Ga<sub>4</sub>Fe<sub>4</sub>SiGe in C2/m, monoclinic by SevenNet-0 (machine-learned potential) (remark: not the ground state) => formation enthalpy -0.28 eV per atom
Pt<sub>3</sub>HfB in Pm-3m, cubic by HSE06 (remark: without LO-TO splitting) => maximum zone-center phonon frequency (no LO-TO splitting) 493 cm^-1
ErHBr<sub>2</sub> in P6<sub>3</sub>/mmc, hexagonal by LDA+U => net spin moment 0.75 μ_B/atom
molybdenum disilicide (MoSi<sub>2</sub>) in P4/mmm, tetragonal by r²SCAN (remark: doubtful) => average electron speed at the Fermi level 6.588 10⁵ m/s
CuTi in Pmma, orthorhombic by r²SCAN => net spin moment 0.41 μ_B/atom
SnTi<sub>2</sub>Mg in P4/mmm, tetragonal by PBEsol => Debye characteristic temperature from elastic data 410.5 K
Pd<sub>2</sub>Ta in Cmcm, orthorhombic, +1.6% biaxial (001) strain at constant perpendicular cell length by HSE06 (remark: doubtful) => lowest optical phonon frequency at Γ (imaginary shown as negative) 27.64 cm^-1
NiRuMo<sub>2</sub> in Pmmm, orthorhombic by PBEsol => density of states within about 0.2 eV of the Fermi energy 0.932 states/eV per atom, average electron speed at the Fermi level 3.574 10⁵ m/s, shear modulus (VRH average) 111.2 GPa, Hill Young's modulus E<sub>H</sub> 294.9 GPa, directionally averaged bare plasma frequency 6.162 eV, product of resistivity and electron mean free path, averaged over directions 7.137 10⁻¹⁶ Ω m²